Calculated properties

single F-for-O substitution in amorphous-phase InGaZnO$_{4}$, E$_{F}$ = E$_{CBM}$, chemical potentials from ½F$_{2}$ and ½O$_{2}$, O site with bonds of 1.89 Å to Ga, 2.07 and 2.15 Å to Zn and 2.13 Å to In before substitution | DD-PBE0 (remark: a learned potential made the glass; not checked against measurements; one site in one model; includes a lasting rearrangement of the glass) | formation energy (charge -1): -0.19 eV
RuO(hfac) adsorbed on the Ru(0001) surface, hfac: hexafluoroacetylacetonate | RPBE//rev-vdW-DF2 (remark: the same calculation in rev-vdW-DF2 missed its lab check) | formation energy (against Ru(s), H2O(g), CH4(g), HF(g) and H2(g)): 12.79 eV
MoCp(CO)(NO) adsorbed on Mo(110) | RPBE//rev-vdW-DF2 (remark: the same calculation in rev-vdW-DF2 missed its lab check) | formation energy (against Mo(s), CH4(g), H2O(g), NH3(g) and H2(g)): 7.54 eV